Computed values

With GFN1-xTB (tight binding), we obtain for HfTi5C3N3 (Cm) a polycrystalline shear modulus in the Voigt-Reuss-Hill approximation of 119.8 GPa, a Young's modulus E in the Hill approximation of 306.1 GPa, a polycrystalline Poisson's ratio ν (Hill average) of 0.277, an aggregate compressional wave velocity V$_P$ of 7.455 km s⁻¹, a polycrystalline transverse sound velocity of 4.139 km s⁻¹ and a Debye temperature from elastic constants of 641.1 K.

With PET-OMAD-S (machine-learned potential), we obtain for Na$_2$O (Pn$\bar{3}$m, #224) (remark: doubtful: the cell is unstable against strain in DFT) a polycrystalline shear modulus in the Voigt-Reuss-Hill approximation of 17.97 GPa, a Young's modulus E in the Hill approximation of 45.77 GPa, a C$_{11}$ of 40.83 GPa, a C$_{12}$ of 30.05 GPa, a C$_{44}$ of 37.83 GPa and a polycrystalline Poisson's ratio ν (Hill average) of 0.273.